With r²SCAN+rVV10, we obtain for Fr3NaPt2Sb4 in Amm2 a formation energy of -0.51 eV/atom.
With r2SCAN, we obtain for CaRuInGe2 in P42/mmc a formation energy of -0.36 eV/atom.
With r2SCAN, we obtain for Zn2N in R-3m a formation energy of 0.00 eV/atom.
Calculations on MgW2MoN6 in R3m with r2SCAN yield a formation energy of -0.66 eV/atom.